DFT results

* zinc-blende InP (space group F-43m), Bi on In's site, neutral, 1e20 defects/cm³: r2SCAN + T-matrix and Boltzmann transport (remark: this method missed its lab check) mean inverse phonon lifetime at 0.5 THz from defect-induced force-constant changes alone 0.28 ns⁻¹, mean inverse phonon lifetime at 1 THz from defect-induced force-constant changes alone 7.9 ns⁻¹, mean inverse phonon lifetime at 1.5 THz from defect-induced force-constant changes alone 96 ns⁻¹, mean inverse phonon lifetime at 2 THz from defect-induced force-constant changes alone 43 ns⁻¹, mean inverse phonon lifetime at 3 THz from defect-induced force-constant changes alone 15 ns⁻¹
* cubic BAs (space group F-43m), Be on B's site, charge -1, no free-carrier scattering, 1e20 defects/cm³: HSE06 (partly with r2SCAN force constants) + T-matrix and Boltzmann transport (remark: the same calculation in r2SCAN missed its lab check on dopants that give free carriers) mean inverse phonon lifetime at 1.5 THz from defect-induced force-constant changes alone 0.058 ns⁻¹, mean inverse phonon lifetime at 2 THz from defect-induced force-constant changes alone 0.19 ns⁻¹, mean inverse phonon lifetime at 3 THz from defect-induced force-constant changes alone 1.3 ns⁻¹, mean inverse phonon lifetime at 4 THz from defect-induced force-constant changes alone 9.1 ns⁻¹, mean inverse phonon lifetime at 6 THz from defect-induced force-constant changes alone 32 ns⁻¹, mean inverse phonon lifetime at 8 THz from defect-induced force-constant changes alone 22 ns⁻¹
* 4H-SiC (space group P63mc), Ni on C's site, 4H polytype, quasi-cubic (k) C site, neutral, 1e20 defects/cm³: HSE06 (partly with r2SCAN force constants) + T-matrix and Boltzmann transport (remark: the same calculation in r2SCAN missed its lab check; from a small supercell, whose images affect the defect strongly) mean inverse phonon lifetime at 2 THz from defect-induced force-constant changes alone 3.3 ns⁻¹, mean inverse phonon lifetime at 3 THz from defect-induced force-constant changes alone 32 ns⁻¹, mean inverse phonon lifetime at 4 THz from defect-induced force-constant changes alone 250 ns⁻¹, mean inverse phonon lifetime at 6 THz from defect-induced force-constant changes alone 250 ns⁻¹, mean inverse phonon lifetime at 8 THz from defect-induced force-constant changes alone 200 ns⁻¹, mean inverse phonon lifetime at 12 THz from defect-induced force-constant changes alone 140 ns⁻¹
* wurtzite AlN, Mn at an interstitial site, q = +1, defect density 1×10²⁰ cm⁻³, without phonon-carrier scattering: r2SCAN + T-matrix and Boltzmann transport (remark: this method missed its lab check on dopants that give free carriers; the defect's scattering is probably a little low) mean inverse phonon lifetime at 2 THz from defect-induced force-constant changes alone 0.14 ns⁻¹, mean inverse phonon lifetime at 3 THz from defect-induced force-constant changes alone 0.65 ns⁻¹, mean inverse phonon lifetime at 4 THz from defect-induced force-constant changes alone 1.9 ns⁻¹, mean inverse phonon lifetime at 6 THz from defect-induced force-constant changes alone 13 ns⁻¹, mean inverse phonon lifetime at 8 THz from defect-induced force-constant changes alone 81 ns⁻¹, mean inverse phonon lifetime at 12 THz from defect-induced force-constant changes alone 90 ns⁻¹
* beta-Ga2O3, Zn atom occupying a Ga lattice site, Ga tetrahedral site, q = -1, defect density 1e20 cm⁻³, without phonon–carrier scattering: r2SCAN + T-matrix and Boltzmann transport (remark: this method missed its lab check on dopants that give free carriers; the defect's scattering is probably a little low) mean inverse phonon lifetime at 1.5 THz from defect-induced force-constant changes alone 0.39 ns⁻¹, mean inverse phonon lifetime at 2 THz from defect-induced force-constant changes alone 1.6 ns⁻¹, mean inverse phonon lifetime at 3 THz from defect-induced force-constant changes alone 11 ns⁻¹, mean inverse phonon lifetime at 4 THz from defect-induced force-constant changes alone 29 ns⁻¹, mean inverse phonon lifetime at 6 THz from defect-induced force-constant changes alone 50 ns⁻¹
* zinc-blende GaAs (space group F-43m), interstitial Zn, charge +2, no free-carrier scattering, 1e20 defects/cm³: HSE06 (partly with r2SCAN force constants) + T-matrix and Boltzmann transport (remark: the same calculation in r2SCAN missed its lab check on dopants that give free carriers; the defect's scattering is probably a little low) mean inverse phonon lifetime at 0.5 THz from defect-induced force-constant changes alone 0.010 ns⁻¹, mean inverse phonon lifetime at 1 THz from defect-induced force-constant changes alone 0.23 ns⁻¹, mean inverse phonon lifetime at 1.5 THz from defect-induced force-constant changes alone 3.0 ns⁻¹, mean inverse phonon lifetime at 2 THz from defect-induced force-constant changes alone 55 ns⁻¹, mean inverse phonon lifetime at 3 THz from defect-induced force-constant changes alone 33 ns⁻¹, mean inverse phonon lifetime at 4 THz from defect-induced force-constant changes alone 75 ns⁻¹
* GaInZnO4 (space group R3m, no. 160), F at an interstitial site, ordered host, 1×10²⁰ defects per cm³ in charge state -1, excluding free-carrier scattering: HSE06 (partly with r2SCAN force constants) + T-matrix and Boltzmann transport (remark: the same calculation in r2SCAN missed its lab check on dopants that give free carriers; the defect's scattering is probably a little low; the real, disordered material conducts heat much less well) mean inverse phonon lifetime at 0.5 THz from defect-induced force-constant changes alone 0.024 ns⁻¹, mean inverse phonon lifetime at 1 THz from defect-induced force-constant changes alone 0.38 ns⁻¹, mean inverse phonon lifetime at 1.5 THz from defect-induced force-constant changes alone 1.9 ns⁻¹, mean inverse phonon lifetime at 2 THz from defect-induced force-constant changes alone 8.2 ns⁻¹, mean inverse phonon lifetime at 3 THz from defect-induced force-constant changes alone 49 ns⁻¹, mean inverse phonon lifetime at 4 THz from defect-induced force-constant changes alone 42 ns⁻¹
* wurtzite GaN, Fe atom occupying a Ga lattice site, 1 × 10^20 defects per cm^3, each with charge +1 and 4 unpaired electrons, no phonon scattering by free carriers: r2SCAN + T-matrix and Boltzmann transport (remark: this method missed its lab check on dopants that give free carriers; the defect's scattering is probably a little low; leaves out scattering by the defect's spin or reorientation; sensitive to a small gap between the defect's levels) mean inverse phonon lifetime at 1 THz from defect-induced force-constant changes alone 0.17 ns⁻¹, mean inverse phonon lifetime at 1.5 THz from defect-induced force-constant changes alone 0.87 ns⁻¹, mean inverse phonon lifetime at 2 THz from defect-induced force-constant changes alone 2.8 ns⁻¹, mean inverse phonon lifetime at 3 THz from defect-induced force-constant changes alone 13 ns⁻¹, mean inverse phonon lifetime at 4 THz from defect-induced force-constant changes alone 24 ns⁻¹, mean inverse phonon lifetime at 6 THz from defect-induced force-constant changes alone 33 ns⁻¹
* baddeleyite-type HfO2, Si atom occupying a Hf lattice site, q = -2, defect density 1×10²⁰ cm⁻³, without phonon-carrier scattering: r2SCAN + T-matrix and Boltzmann transport (remark: this method missed its lab check on dopants that give free carriers; the defect's scattering is probably a little low; the host's anharmonic force constants fit less well than usual) mean inverse phonon lifetime at 1.5 THz from defect-induced force-constant changes alone 6.4 ns⁻¹, mean inverse phonon lifetime at 2 THz from defect-induced force-constant changes alone 29 ns⁻¹, mean inverse phonon lifetime at 3 THz from defect-induced force-constant changes alone 85 ns⁻¹, mean inverse phonon lifetime at 4 THz from defect-induced force-constant changes alone 71 ns⁻¹, mean inverse phonon lifetime at 6 THz from defect-induced force-constant changes alone 76 ns⁻¹, mean inverse phonon lifetime at 8 THz from defect-induced force-constant changes alone 100 ns⁻¹
* alpha-Al2O3 (space group R-3c), Ge on Al's site, charge +1, no free-carrier scattering, 1e20 defects/cm³: r2SCAN + T-matrix and Boltzmann transport (remark: this method missed its lab check on dopants that give free carriers; the defect's scattering is probably a little low) mean inverse phonon lifetime at 2 THz from defect-induced force-constant changes alone 0.012 ns⁻¹, mean inverse phonon lifetime at 3 THz from defect-induced force-constant changes alone 0.082 ns⁻¹, mean inverse phonon lifetime at 4 THz from defect-induced force-constant changes alone 0.34 ns⁻¹, mean inverse phonon lifetime at 6 THz from defect-induced force-constant changes alone 2.8 ns⁻¹, mean inverse phonon lifetime at 8 THz from defect-induced force-constant changes alone 12 ns⁻¹, mean inverse phonon lifetime at 12 THz from defect-induced force-constant changes alone 47 ns⁻¹
* zinc-blende GaSb (space group F-43m, no. 216), Zn atom occupying a Ga lattice site, q = -1, defect density 1×10²⁰ cm⁻³, without phonon-carrier scattering: PBEsol (partly with r2SCAN force constants) + T-matrix and Boltzmann transport (remark: the same calculation in r2SCAN missed its lab check on dopants that give free carriers; the defect's scattering is probably a little low; the host's gap nearly or wholly closes in this functional) mean inverse phonon lifetime at 0.5 THz from defect-induced force-constant changes alone 0.011 ns⁻¹, mean inverse phonon lifetime at 1 THz from defect-induced force-constant changes alone 0.35 ns⁻¹, mean inverse phonon lifetime at 1.5 THz from defect-induced force-constant changes alone 5.9 ns⁻¹, mean inverse phonon lifetime at 2 THz from defect-induced force-constant changes alone 6.1 ns⁻¹, mean inverse phonon lifetime at 3 THz from defect-induced force-constant changes alone 0.45 ns⁻¹
* diamond cubic Si, Ti at an interstitial site, 1 × 10^20 defects per cm^3, each with charge +1 and 3 unpaired electrons, no phonon scattering by free carriers: PBEsol (partly with r2SCAN force constants) + T-matrix and Boltzmann transport (remark: the same calculation in r2SCAN missed its lab check on dopants that give free carriers; leaves out scattering by the defect's spin or reorientation) mean inverse phonon lifetime at 1 THz from defect-induced force-constant changes alone 0.023 ns⁻¹, mean inverse phonon lifetime at 1.5 THz from defect-induced force-constant changes alone 0.14 ns⁻¹, mean inverse phonon lifetime at 2 THz from defect-induced force-constant changes alone 0.54 ns⁻¹, mean inverse phonon lifetime at 3 THz from defect-induced force-constant changes alone 16 ns⁻¹, mean inverse phonon lifetime at 4 THz from defect-induced force-constant changes alone 87 ns⁻¹, mean inverse phonon lifetime at 6 THz from defect-induced force-constant changes alone 170 ns⁻¹